Calculated properties

Crystal & Symmetry & Case & Theory & Result \\
\hline
ordered BiAsSe0.5S1.5Te & - & free-standing 2D crystal, on the lattice of Bi2Sb2SeS3Te2 & GGA-PBE & avg. NN distance r_NN 2.653 Å; thickness between the outermost atoms 6.700 Å; average As-site bond length (3 nearest neighbors) 2.568 Å \\
ZrTi2TaVN5 & Imm2 & -4.5% uniaxial strain along [001] & GGA-PBE & a 3.147 Å; lattice parameter b 4.371 Å; unit-cell edge length c 14.65 Å; crystal density 8.058 g/cm^3; avg. NN distance r_NN 2.127 Å; min. Ta–1NN distance 2.138 Å \\